Computed values

According to r2SCAN+rVV10, Ti<sub>2</sub>Nb<sub>2</sub>Ru [No. 166] has a ΔE<sub>f</sub> of -0.22 eV/atom.
According to WC, CaLaAg2As2 [P-3m1] (remark: doubtful: it includes the strain energy of another functional's geometry) has a ΔE<sub>f</sub> of -0.79 eV/atom.
According to DFT-r2SCAN, V<sub>2</sub>PdGa [No. 123] has a ΔE<sub>f</sub> of -0.30 eV/atom.
At the DFT-r2SCAN level, Ba4SSe3 [R-3m] shows a ΔE<sub>f</sub> of -2.40 eV/atom.
According to HSE06+D3(BJ), Ag<sub>2</sub>TeBr<sub>6</sub> [No. 148] has a ΔE<sub>f</sub> of -0.58 eV/atom.
According to DFT (LDA), KZnAs [No. 194] has a ΔE<sub>f</sub> of -0.47 eV/atom.
According to DFT-PBEsol, CdHg<sub>4</sub>Se<sub>2</sub>Te<sub>3</sub> [No. 160] has a ΔE<sub>f</sub> of -0.20 eV/atom.
At the RPA@r2SCAN level, Hf3C2N [P-3m1] (remark: doubtful: it includes the strain energy of another functional's geometry) shows a ΔE<sub>f</sub> of -1.37 eV/atom.
At the DFT (LDA) level, MgCd<sub>2</sub>Zn<sub>2</sub>S<sub>5</sub> [No. 160] (remark: doubtful: it includes the strain energy of another functional's geometry) shows a ΔE<sub>f</sub> of -0.91 eV/atom.
According to MACE-MPA-0+D3(BJ) (machine-learned potential), BaSrTaNbO<sub>7</sub> [No. 1] (remark: doubtful: it relaxed to a cell whose proportions differ from the given one's by over 8%) has a ΔE<sub>f</sub> of -3.05 eV/atom.
At the PBEsol+D3(BJ) level, InAl<sub>5</sub>P<sub>3</sub>Sb<sub>3</sub> [No. 156] (remark: doubtful: it includes the strain energy of another functional's geometry) shows a ΔE<sub>f</sub> of -0.14 eV/atom.
According to r2SCAN+rVV10, Sc<sub>3</sub>Bi<sub>2</sub> [No. 166] has a ΔE<sub>f</sub> of -0.57 eV/atom.